Q: What does r2SCAN molecular dynamics give for one impact of a neutral 25 eV Ar atom on H-Si(110) with one Si-H bond on each topmost Si atom (normal incidence, impact parameter 1.30 Å to H (1.2 Å above the top) and 1.31 Å to Si (at the top), slab at 0 K, depths below the host's highest atom, negative above it) (remark: one trajectory, not a mean)?
A: The distance of the incident particle from the nearest target atom 1.2 fs into the simulation is 2.97 Å, the distance of the incident particle from the nearest target atom 7.1 fs into the simulation is 2.42 Å, the distance of the incident particle from the nearest target atom 13.1 fs into the simulation is 2.03 Å, the distance of the incident particle from the nearest target atom 19.2 fs into the simulation is 2.11 Å, the distance of the incident particle from the nearest target atom 25.9 fs into the simulation is 1.96 Å and the distance of the incident particle from the nearest target atom 34.1 fs into the simulation is 1.87 Å.